Calculated properties

With r²SCAN, we obtain for monoclinic F5 Na1 Nb1 in C2/c, monoclinic a mean Bader charge (Na) of 0.92 e, a mean Bader charge (Nb) of 2.73 e and a mean Bader charge (F) of -0.73 e.